{"compound": "Cu6Mg6Zn", "space_group": "P6/mmm", "method": "r2SCAN", "field gradient Vzz (Cu) [×10²¹ V/m²]": -5.22, "field gradient's asymmetry (Cu)": 0.52, "quadrupole coupling size (Cu) [MHz]": 27.8, "highest NQR line (Cu) [MHz]": 14.5, "field gradient Vzz (Zn) [×10²¹ V/m²]": 2.12, "field gradient's asymmetry (Zn)": 0.00}
{"compound": "Ag2Cl8SnY", "space_group": "P2/m", "method": "r2SCAN+rVV10", "states at the Fermi level [per eV per atom]": 0.27}
{"compound": "C7H14AgF3O3S4Si", "space_group": "P21", "method": "r2SCAN+rVV10", "nearest neighbours (H–C) [Å]": 1.09, "nearest neighbours (C–F) [Å]": 1.34, "nearest neighbours (O–S) [Å]": 1.44, "nearest neighbours (C–S) [Å]": 1.80, "nearest neighbours (Si–C) [Å]": 1.85, "nearest neighbours (Ag–S) [Å]": 2.49}
{"compound": "FeNi3", "space_group": "Pmmn", "method": "r2SCAN", "electrons per atom (filled shells, Fe 3d)": 6.6, "band centre from the Fermi level (filled shells, Fe 3d) [eV]": -3.49, "electrons per atom (filled shells, Ni 3d)": 8.8, "band centre from the Fermi level (filled shells, Ni 3d) [eV]": -2.40}